Compound  Space group  System  Functional  Result
W₂TeO₉  No. 123  +2% isotropic strain within the (001) plane  LAK  strain energy Es 20.44 meV atom⁻¹; average in-plane normal stress (+ tensile, − compressive) 11.79 GPa
Au2In6Sn  P-3m1  -2.4% biaxial strain in the (0001) plane  SevenNet-0 (machine-learned potential)  strain energy Es 2.553 meV atom⁻¹; average in-plane normal stress (+ tensile, − compressive) -0.619 GPa
ordered Mg₀.₆Zn₀.₄O  No. 166  -4.5% isotropic strain within the (0001) plane  MACE-MPA-0+D3(BJ) (machine-learned potential)  strain energy Es 46.41 meV atom⁻¹; average in-plane normal stress (+ tensile, − compressive) -18.44 GPa
ordered Sn₀.₅Ge₀.₂₅Si₀.₂₅  No. 115  -0.5% isotropic strain within the (001) plane  PBE+D3(BJ)  strain energy Es 0.373 meV atom⁻¹; average in-plane normal stress (+ tensile, − compressive) -0.438 GPa
Fe₃Co₂Ni  No. 10  +2% isotropic strain within the (100) plane  MACE-MPA-0 (machine-learned potential)  strain energy Es 10.20 meV atom⁻¹; average in-plane normal stress (+ tensile, − compressive) 6.698 GPa
ordered CdSe₀.₃₇₅Te₀.₆₂₅  No. 6  uniaxially strained by -3.6% along [010]  bond-order (force field)  strain energy Es 5.644 meV atom⁻¹; applied uniaxial stress (σ > 0 for tension) -1.582 GPa
YSc₂In₂N₅  No. 44  -0.8% isotropic strain within the (001) plane  DFT-PBE  strain energy Es 1.866 meV atom⁻¹; average in-plane normal stress (+ tensile, − compressive) -2.948 GPa
Be₄La₂YScO₁₀  No. 1  uniaxial [001] strain of -3%, laterally clamped  DFT-PBEsol  strain energy Es 6.286 meV atom⁻¹; applied uniaxial stress (σ > 0 for tension) -6.282 GPa
fluorite-type CoSi2  Fm-3m  -0.5% biaxial strain in the (001) plane  GFN1-xTB (tight binding)  strain energy Es 0.261 meV atom⁻¹; average in-plane normal stress (+ tensile, − compressive) -0.651 GPa
CsCdI₂Br  No. 47  uniaxially strained by -1.2% along [010]  DFT-PBEsol  strain energy Es 0.813 meV atom⁻¹; applied uniaxial stress (σ > 0 for tension) -0.548 GPa
TiRu₂IrO₈  No. 10  uniaxially strained by +0.8% along [100]  SevenNet-0 (machine-learned potential)  strain energy Es 0.188 meV atom⁻¹; applied uniaxial stress (σ > 0 for tension) 0.694 GPa
ordered Hf₀.₅Zr₀.₅S₂  -  2D slab, +0.75% in-plane biaxial strain  DFT-PBE  strain energy Es 1.315 meV atom⁻¹; mean normal membrane stress (tension positive) 0.699 N/m
InGa₂As₃  No. 119  (001) plane strained biaxially by +1.6%, remaining dimensions unchanged  CHGNet 0.3.0 (machine-learned potential)  strain energy Es 3.887 meV atom⁻¹; average in-plane normal stress (+ tensile, − compressive) 1.449 GPa
CuAu-ordered GaP₀.₅As₀.₅  -  -2% isotropic strain within the (001) plane  SevenNet-0 (machine-learned potential)  strain energy Es 5.187 meV atom⁻¹; average in-plane normal stress (+ tensile, − compressive) -1.883 GPa
spinel MgAl₂S₄  -  -0.5% isotropic strain within the (001) plane  MACE-MPA-0 (machine-learned potential)  strain energy Es 0.276 meV atom⁻¹; average in-plane normal stress (+ tensile, − compressive) -0.466 GPa
ordered Mg₀.₂₅Zn₀.₇₅O  No. 121  +0.75% isotropic strain within the (001) plane  rigid-ion Morse (force field)  strain energy Es 0.291 meV atom⁻¹; average in-plane normal stress (+ tensile, − compressive) 0.516 GPa